DFT results

methylated a-SiO2 representing SiOCH, with surface densities of 2.8 nm⁻² for Si-CH3 and 1.4 nm⁻² for OH, reaction C3H9Si* + H2 → C3H10Si + H* at a full inhibitor layer of hexamethyldisilazane (bound by SiMe3(NHSiMe3) + H* → SiC3H9* + SiC3H11N; 0.7 per nm²), A = 1.45 nm² per cell by r²SCAN+rVV10 (remark: one patch of a glass that a learned potential made; the slab may have a lower form) → Bader charge of the reacting O atom at the transition state -1.56 e, Bader charge of the reacting Si atom at the transition state 2.95 e